Calculated properties

According to r2SCAN, Hf2ZrC2N(11-20) (P-3m1) (8.1 Å film) has a N(E) within ~0.2 eV of E_F of 0.224 states/eV per atom. According to r2SCAN+D3(BJ)-ATM+SOC, Ta4MoSSe9 (R3m) has a N(E) within ~0.4 eV of E_F of 0.497 states/eV per atom. At the HSE06 level, a substitutional Te impurity at the Sb site in Al6PAs4Sb (Pm) (1 in 4) (remark: doubtful: it includes the strain energy of another functional's geometry) shows a substitution energy of 0.4 eV. At the HSE12 level, La3In2Ga2(010) (C2/m) (10.4 Å film) shows a calculated energy gap of 0.0 eV.